Simulation summary

## Li₂CuFeRh₄O₉ (Cm)
r2SCAN+U results
E(trial's own order) − E(lowest order found, collinear or not): 0.0 meV per magnetic atom
energy lowering due to spin noncollinearity with the structure frozen: 0.0 meV per magnetic atom
noncollinear (NCL) energy gain ΔE vs. the lowest collinear (CL) state: 0.0 meV per magnetic atom
energy gain of noncoplanar order over the lowest coplanar or collinear state: 0.0 meV per magnetic atom
stabilization energy of the lowest collinear or noncollinear state relative to the ferromagnet: 27 meV per magnetic atom
magnetisation μ₀M with spins free to rotate: 0.00 T

## Cu₅FeSc₆O₁₃ (P6̄m2)
r2SCAN+U results
E(trial's own order) − E(lowest order found, collinear or not): 19.7 meV per magnetic atom
energy lowering due to spin noncollinearity with the structure frozen: 22.9 meV per magnetic atom
angle between moments on the nearest non-collinearly aligned neighbours: 120 deg
noncollinear (NCL) energy gain ΔE vs. the lowest collinear (CL) state: 19.7 meV per magnetic atom
energy gain of noncoplanar order over the lowest coplanar or collinear state: 0.0 meV per magnetic atom
stabilization energy of the lowest collinear or noncollinear state relative to the ferromagnet: 279 meV per magnetic atom

## FeMoO₃ (C2/m)
r2SCAN+U results
E(trial's own order) − E(lowest order found, collinear or not): 10.3 meV per magnetic atom
energy lowering due to spin noncollinearity with the structure frozen: 6.0 meV per magnetic atom
angle between moments on the nearest non-collinearly aligned neighbours: 103 deg
noncollinear (NCL) energy gain ΔE vs. the lowest collinear (CL) state: 10.3 meV per magnetic atom
energy gain of noncoplanar order over the lowest coplanar or collinear state: 0.0 meV per magnetic atom
stabilization energy of the lowest collinear or noncollinear state relative to the ferromagnet: 234 meV per magnetic atom

## BiCr₂O₅ (P2₁/c)
r²SCAN results
E(trial's own order) − E(lowest order found, collinear or not): 7.8 meV per magnetic atom
energy lowering due to spin noncollinearity with the structure frozen: 1.3 meV per magnetic atom
angle between moments on the nearest non-collinearly aligned neighbours: 114 deg
noncollinear (NCL) energy gain ΔE vs. the lowest collinear (CL) state: 0.6 meV per magnetic atom
energy gain of noncoplanar order over the lowest coplanar or collinear state: 0.0 meV per magnetic atom
stabilization energy of the lowest collinear or noncollinear state relative to the ferromagnet: 18 meV per magnetic atom

## Fe₃Mo₂O₉ (P2₁)
r2SCAN+U results
E(trial's own order) − E(lowest order found, collinear or not): 1.4 meV per magnetic atom
energy lowering due to spin noncollinearity with the structure frozen: 1.1 meV per magnetic atom
angle between moments on the nearest non-collinearly aligned neighbours: 141 deg
noncollinear (NCL) energy gain ΔE vs. the lowest collinear (CL) state: 1.4 meV per magnetic atom
energy gain of noncoplanar order over the lowest coplanar or collinear state: 0.0 meV per magnetic atom
stabilization energy of the lowest collinear or noncollinear state relative to the ferromagnet: 194 meV per magnetic atom

## Fe₆ScGa₂Ir₃O₁₈ (P3̄1m)
r²SCAN results
E(trial's own order) − E(lowest order found, collinear or not): 19.8 meV per magnetic atom
energy lowering due to spin noncollinearity with the structure frozen: 25.0 meV per magnetic atom
angle between moments on the nearest non-collinearly aligned neighbours: 120 deg
noncollinear (NCL) energy gain ΔE vs. the lowest collinear (CL) state: 18.8 meV per magnetic atom
energy gain of noncoplanar order over the lowest coplanar or collinear state: 0.0 meV per magnetic atom
stabilization energy of the lowest collinear or noncollinear state relative to the ferromagnet: 312 meV per magnetic atom

## BaLaFe₃O₇ (Cmm2)
r2SCAN+U results
E(trial's own order) − E(lowest order found, collinear or not): 10.4 meV per magnetic atom
energy lowering due to spin noncollinearity with the structure frozen: 10.6 meV per magnetic atom
angle between moments on the nearest non-collinearly aligned neighbours: 126 deg
noncollinear (NCL) energy gain ΔE vs. the lowest collinear (CL) state: 9.6 meV per magnetic atom
energy gain of noncoplanar order over the lowest coplanar or collinear state: 0.0 meV per magnetic atom
stabilization energy of the lowest collinear or noncollinear state relative to the ferromagnet: 186 meV per magnetic atom

## BaFeN₂ (Cmce)
r²SCAN results
E(trial's own order) − E(lowest order found, collinear or not): 0.0 meV per magnetic atom
energy lowering due to spin noncollinearity with the structure frozen: 0.0 meV per magnetic atom
noncollinear (NCL) energy gain ΔE vs. the lowest collinear (CL) state: 0.0 meV per magnetic atom
energy gain of noncoplanar order over the lowest coplanar or collinear state: 0.0 meV per magnetic atom
stabilization energy of the lowest collinear or noncollinear state relative to the ferromagnet: 163 meV per magnetic atom
magnetisation μ₀M with spins free to rotate: 0.00 T

## Mg₃MnFe₄Mo₄O₁₆ (P2)
r2SCAN+U results
E(trial's own order) − E(lowest order found, collinear or not): 3.5 meV per magnetic atom
energy lowering due to spin noncollinearity with the structure frozen: 2.4 meV per magnetic atom
angle between moments on the nearest non-collinearly aligned neighbours: 140 deg
noncollinear (NCL) energy gain ΔE vs. the lowest collinear (CL) state: 3.5 meV per magnetic atom
energy gain of noncoplanar order over the lowest coplanar or collinear state: 0.0 meV per magnetic atom
stabilization energy of the lowest collinear or noncollinear state relative to the ferromagnet: 260 meV per magnetic atom

## Na4FeOsW2O12 (P-1)
r2SCAN+U results
E(trial's own order) − E(lowest order found, collinear or not): 6.1 meV per magnetic atom
energy lowering due to spin noncollinearity with the structure frozen: 0.0 meV per magnetic atom
noncollinear (NCL) energy gain ΔE vs. the lowest collinear (CL) state: 0.0 meV per magnetic atom
energy gain of noncoplanar order over the lowest coplanar or collinear state: 0.0 meV per magnetic atom
stabilization energy of the lowest collinear or noncollinear state relative to the ferromagnet: 81 meV per magnetic atom
magnetisation μ₀M with spins free to rotate: 0.00 T

## BaFe₆As₄O₂₀ (Pm)
r2SCAN+U results
E(trial's own order) − E(lowest order found, collinear or not): 13.8 meV per magnetic atom
energy lowering due to spin noncollinearity with the structure frozen: 11.8 meV per magnetic atom
noncollinear (NCL) energy gain ΔE vs. the lowest collinear (CL) state: 13.8 meV per magnetic atom
energy gain of noncoplanar order over the lowest coplanar or collinear state: 0.0 meV per magnetic atom
stabilization energy of the lowest collinear or noncollinear state relative to the ferromagnet: 184 meV per magnetic atom

## Na2FeRh3O7 (P63/mmc)
r2SCAN+U results
E(trial's own order) − E(lowest order found, collinear or not): 19.6 meV per magnetic atom
energy lowering due to spin noncollinearity with the structure frozen: 24.3 meV per magnetic atom
angle between moments on the nearest non-collinearly aligned neighbours: 120 deg
noncollinear (NCL) energy gain ΔE vs. the lowest collinear (CL) state: 19.6 meV per magnetic atom
energy gain of noncoplanar order over the lowest coplanar or collinear state: 0.0 meV per magnetic atom
magnetisation μ₀M with spins free to rotate: 0.00 T

## RuTaO₅ (Pbam)
r²SCAN results
E(trial's own order) − E(lowest order found, collinear or not): 0.0 meV per magnetic atom
energy lowering due to spin noncollinearity with the structure frozen: 0.0 meV per magnetic atom
noncollinear (NCL) energy gain ΔE vs. the lowest collinear (CL) state: 0.0 meV per magnetic atom
energy gain of noncoplanar order over the lowest coplanar or collinear state: 0.0 meV per magnetic atom
stabilization energy of the lowest collinear or noncollinear state relative to the ferromagnet: 77 meV per magnetic atom
magnetisation μ₀M with spins free to rotate: 0.00 T

## CuFeSc₂O₅ (P6₃/mmc)
r2SCAN+U results
E(trial's own order) − E(lowest order found, collinear or not): 16.3 meV per magnetic atom
energy lowering due to spin noncollinearity with the structure frozen: 21.4 meV per magnetic atom
angle between moments on the nearest non-collinearly aligned neighbours: 120 deg
noncollinear (NCL) energy gain ΔE vs. the lowest collinear (CL) state: 16.3 meV per magnetic atom
energy gain of noncoplanar order over the lowest coplanar or collinear state: 0.0 meV per magnetic atom
stabilization energy of the lowest collinear or noncollinear state relative to the ferromagnet: 253 meV per magnetic atom

## MnInGaAlO₆ (P3m1)
r²SCAN results
E(trial's own order) − E(lowest order found, collinear or not): 13.5 meV per magnetic atom
energy lowering due to spin noncollinearity with the structure frozen: 16.5 meV per magnetic atom
angle between moments on the nearest non-collinearly aligned neighbours: 120 deg
noncollinear (NCL) energy gain ΔE vs. the lowest collinear (CL) state: 13.5 meV per magnetic atom
energy gain of noncoplanar order over the lowest coplanar or collinear state: 0.0 meV per magnetic atom
stabilization energy of the lowest collinear or noncollinear state relative to the ferromagnet: 164 meV per magnetic atom

## Hg₂Ru₂O₇ pyrochlore
r2SCAN+rVV10 results
E(trial's own order) − E(lowest order found, collinear or not): 0.0 meV per magnetic atom
energy lowering due to spin noncollinearity with the structure frozen: 0.0 meV per magnetic atom
noncollinear (NCL) energy gain ΔE vs. the lowest collinear (CL) state: 0.0 meV per magnetic atom
energy gain of noncoplanar order over the lowest coplanar or collinear state: 0.0 meV per magnetic atom
stabilization energy of the lowest collinear or noncollinear state relative to the ferromagnet: 121 meV per magnetic atom
magnetisation μ₀M with spins free to rotate: 0.00 T

## Fe₃O₄ (Cmcm)
r2SCAN+U results
E(trial's own order) − E(lowest order found, collinear or not): 0.6 meV per magnetic atom
energy lowering due to spin noncollinearity with the structure frozen: 0.6 meV per magnetic atom
angle between moments on the nearest non-collinearly aligned neighbours: 32 deg
noncollinear (NCL) energy gain ΔE vs. the lowest collinear (CL) state: 0.6 meV per magnetic atom
energy gain of noncoplanar order over the lowest coplanar or collinear state: 0.0 meV per magnetic atom
stabilization energy of the lowest collinear or noncollinear state relative to the ferromagnet: 107 meV per magnetic atom

## Cu3Nb2O8 (P-1)
r2SCAN+U results
E(trial's own order) − E(lowest order found, collinear or not): 0.7 meV per magnetic atom
energy lowering due to spin noncollinearity with the structure frozen: 0.0 meV per magnetic atom
noncollinear (NCL) energy gain ΔE vs. the lowest collinear (CL) state: 0.0 meV per magnetic atom
energy gain of noncoplanar order over the lowest coplanar or collinear state: 0.0 meV per magnetic atom
stabilization energy of the lowest collinear or noncollinear state relative to the ferromagnet: 7 meV per magnetic atom
magnetisation μ₀M with spins free to rotate: 0.00 T